DFT results

r2SCAN predicts that KGaAs2O7 (P-1) has a field gradient Vzz (Ga) of 2.76 ×10²¹ V/m², a field gradient's asymmetry (Ga) of 0.20, a quadrupole coupling size (Ga) of 11.4 MHz and a highest NQR line (Ga) of 5.73 MHz.

r2SCAN+rVV10 predicts that Rb3PaSn2Te6 (C2/m) has a field gradient Vzz (Pa) of 11.7 ×10²¹ V/m², a field gradient's asymmetry (Pa) of 0.10, a field gradient Vzz (Sn) of -1.96 ×10²¹ V/m² and a field gradient's asymmetry (Sn) of 0.12.

r2SCAN gives Bi2(SeO3)3 (P2_1/c) an elastic constant (C44) of 30.8 GPa, an elastic constant (C55) of 12.5 GPa, an elastic constant (C66) of 18.6 GPa, an elastic constant (C15) of -12.0 GPa, an elastic constant (C25) of 2.0 GPa and an elastic constant (C35) of -0.8 GPa.

r2SCAN predicts that K2SnCl4·H2O (Pnma) has a mean electron effective mass of 1.30 m_e.